PBE gives SiGe [R-3m] a crystallographic density D_x of 3.785 g/cm3, an average nearest-neighbor distance ⟨d_NN⟩ of 2.420 Å, a unit-cell parameter a of 3.966 Å, a cell parameter along the c axis of 19.46 Å and a ⟨d⟩ from the Ge site to its 4 NNs of 2.447 Å.

PBEsol predicts that HfVNb2Si8 [Imm2] has a crystallographic density D_x of 6.050 g/cm3, an average nearest-neighbor distance ⟨d_NN⟩ of 2.502 Å, a unit-cell parameter a of 3.540 Å, a cell length b of 7.140 Å, a cell parameter along the c axis of 13.89 Å and a ⟨d⟩ from the V site to its 10 NNs of 2.639 Å.

PBE predicts that AlBN2 [P-4m2] has a crystallographic density D_x of 3.335 g/cm3, an average nearest-neighbor distance ⟨d_NN⟩ of 1.702 Å, a unit-cell parameter a of 2.813 Å, a cell parameter along the c axis of 4.142 Å and a ⟨d⟩ from the B site to its 4 NNs of 1.653 Å.

PBE gives InGa4As5 [R3m] a crystallographic density D_x of 5.129 g/cm3, an average nearest-neighbor distance ⟨d_NN⟩ of 2.501 Å, a unit-cell parameter a of 4.126 Å, a cell parameter along the c axis of 50.63 Å and a ⟨d⟩ from the As site to its 4 NNs of 2.529 Å.